First-principles data

We ran ωB97M-V//r²SCAN+rVV10 on butyltrihydroxysilane adsorbed on a-SiO2 with a surface OH coverage of 4.1 per nm² (lateral cell area: 1.45 nm²) (remark: not checked against measurements; one patch of a glass that a learned potential made; the slab has a lower form) and found that its molecular adsorption energy (negative if bound) is -1.37 eV.
We ran r²SCAN+rVV10 on tetrakis(dimethylamido)hafnium adsorbed on a full inhibitor layer of isopropanol (bound by iPrOH → C3H7O* + ½ H2; 3.8 per nm²), less one molecule per cell, on bare Ru(0001) surface (lateral cell area: 1.57 nm²) (remark: not checked against measurements; it binds more strongly between the inhibitors; the inhibitors move aside, over an unknown barrier) and found that its molecular adsorption energy (negative if bound) is -1.18 eV.
We ran optB88-vdW//r²SCAN+rVV10 on Mo(CO)6 adsorbed on a full inhibitor layer of benzotriazole (bound by benzotriazole → C6H5N3*; 2.0 per nm²), less one molecule per cell, on bare W(110) surface (lateral cell area: 1.48 nm²) (remark: not checked against measurements) and found that its molecular adsorption energy (negative if bound) is -0.56 eV.
When H2O adsorbed on a full inhibitor layer of hexamethyldisilazane (bound by SiMe3(NHSiMe3) + H* → SiC3H9* + SiC3H11N; 2.5 per nm²) on a-HfO2 with a surface OH coverage of 6.7 per nm² (lateral cell area: 1.19 nm²) is calculated with HSE06-D3(BJ)//r²SCAN+rVV10 (remark: r2SCAN+rVV10 missed its lab check on layers' densities and losses; one patch of a glass that a learned potential made), the molecular adsorption energy (negative if bound) is -0.88 eV.
We ran rev-vdW-DF2//r²SCAN+rVV10 on MoOCl4 adsorbed on a full inhibitor layer of pyridine (bound by pyridine → C5H4N* + ½ H2; 4.5 per nm²), less one molecule per cell, on bare (100) face of TiN (lateral cell area: 1.78 nm²) (remark: not checked against measurements) and found that its molecular adsorption energy (negative if bound) is -2.42 eV.
When bis(tert-butylimido)bis(dimethylamido)molybdenum adsorbed on a full inhibitor layer of acetic acid (bound by AcOH → C2H3O* + O* + ½ H2; 3.9 per nm²) on bare Mo(110) surface (lateral cell area: 1.54 nm²) is calculated with r²SCAN+rVV10 (remark: not checked against measurements), the molecular adsorption energy (negative if bound) is -1.02 eV.
We ran optB88-vdW//r²SCAN+rVV10 on aniline adsorbed on amorphous Si2N2O surface terminated with 1.7 NH2, 3.4 OH and 3.4 NH groups per nm² (lateral cell area: 1.18 nm²) (remark: not checked against measurements; one patch of a glass that a learned potential made; the slab has a lower form) and found that its molecular adsorption energy (negative if bound) is -0.92 eV.
When tricarbonyl(trimethylenemethane)ruthenium adsorbed on β-Si3N4(0001) with 6.0 OH and 6.0 NH per nm² (1.50 nm² cell) is calculated with ωB97M-V//r²SCAN+rVV10 (remark: not checked against measurements; the slab has a lower form), the molecular adsorption energy (negative if bound) is -0.71 eV.
We ran rev-vdW-DF2//r²SCAN+rVV10 on tricarbonyl(trimethylenemethane)ruthenium adsorbed on a full inhibitor layer of acetic acid (bound by AcOH + OH* → C2H3O2* + H2O; 5.4 per nm²) on a-Al2O3 with a surface OH coverage of 7.2 per nm² (lateral cell area: 1.11 nm²) (remark: not checked against measurements; one patch of a glass that a learned potential made; the reference layer relaxed to a lower form; the slab has a lower form) and found that its molecular adsorption energy (negative if bound) is -0.43 eV.